Calculated properties

crystal; symmetry; theory; result
barium zirconium sulfide Ba3Zr2S7; Cmmm, #65; r2SCAN+rVV10; "hole mass (along a) 0.93 m_e; hole mass (along b) 1.1 m_e; hole mass (along c) 47 m_e"
NaGdF4; I41/amd; r2SCAN; "hole mass (in the ab plane) 4.4 m_e; hole mass (along c) 3.1 m_e"
KAs4O6Br; P6/mmm, #191; r2SCAN+rVV10; "hole mass (in the ab plane) 0.83 m_e; hole mass (along c) 3.6 m_e"
NiSc2B4O10; P2_1/c, #14; r2SCAN+U; "hole mass (at 4° from [101]) 3.1 m_e; hole mass (along b) 7.6 m_e; hole mass (at 29° from a) 9.2 m_e"
Na3B6O10Cl; P212121; r2SCAN; "hole mass (along c) 38 m_e; hole mass (along a) 42 m_e"
barium zinc beryllium oxide BaZnBe2O4; P-62c, #190; r2SCAN; "hole mass (in the ab plane) 1.4 m_e; hole mass (along c) 1.8 m_e"
Ag3OF; P2_1/c, #14; r2SCAN; "hole mass (along b) 0.48 m_e; hole mass (at 8° from a) 2.9 m_e; hole mass (at 8° from the normal to the ab plane) 14 m_e"
sodium nickel cobalt oxide Na3NiCo3O8; R-3m, #166; r2SCAN+U; "hole mass (in the ab plane) 4.9 m_e; hole mass (along c) 3.8 m_e"
PbNiTeO6; P-31c, #163; r2SCAN+U; "hole mass (in the ab plane) 7.0 m_e; hole mass (along c) 2.0 m_e"
cesium hafnium sulfide Cs4HfS4; I-42m, #121; r2SCAN+rVV10; "hole mass (in the ab plane) 4.4 m_e; hole mass (along c) 2.0 m_e"
KRaY(BO3)2; R3m, #160; r2SCAN; hole mass (in the ab plane) 1.2 m_e
C6H13NO4; P2/c; r2SCAN+rVV10; "hole mass (along b) 1.6 m_e; hole mass (at 29° from [101]) 8.1 m_e"